First-principles data

| Crystal | Space group | System | Method | DOS within ~0.2 eV of EF [states/eV per atom] |
|---|---|---|---|---|
| Sc6RuGa2 | P-62m | - | PBEsol | 1.143 |
| Sc3BiTe2 | I4/mmm | (1 1 0) slab, 8.8 Å thick layer | LDA | 0.583 |